Simulation summary

r2SCAN+U, at the ground state's structure run on bixbyite yttrium oxide finished: estimated E_C − E_5d(Ce³⁺) = 0.74 eV
r2SCAN+U, at the ground state's structure run on Br₆Li₃Lu [C2] finished: estimated E_C − E_5d(Ce³⁺) = 1.48 eV
PBEsol, at the ground state's structure run on B₄Gd₂O₉ [P1̄] finished: estimated E_C − E_5d(Ce³⁺) = 0.80 eV
r2SCAN+U, at the ground state's structure run on Hf₃Lu₄O₁₂ [P1̄] finished: estimated E_C − E_5d(Ce³⁺) = 0.63 eV
PBEsol, at the ground state's structure run on La2MgSnO6 [R-3] finished: estimated E_C − E_5d(Ce³⁺) = 0.06 eV